diffusion of the pair of substitutional Cu and a vacancy on Si sites along the Σ11 (113)[1-10] symmetric tilt grain boundary in fluorite NiSi2 by DFT (r2SCAN) (remark: not checked against measurements) → segregation energy relative to the same defect in bulk NiSi₂ (negative = favourable) 0.40 eV